monoclinic C18H8N4O2 [C2/m] | r2SCAN+rVV10 | N 2p electron count per atom (filled states): 3.5 | mean energy of the filled nitrogen 2p states measured from the valence band edge: -3.68 eV
cubic CdMnCr4S8 [F-43m] | DFT (r2SCAN) | Cd 4d electron count per atom (filled states): 10 | mean energy of the filled cadmium 4d states measured from the valence band edge: -8.35 eV | Mn 3d electron count per atom (filled states): 5.3 | mean energy of the filled manganese 3d states measured from the valence band edge: -2.61 eV | Cr 3d electron count per atom (filled states): 4.7 | mean energy of the filled chromium 3d states measured from the valence band edge: -2.19 eV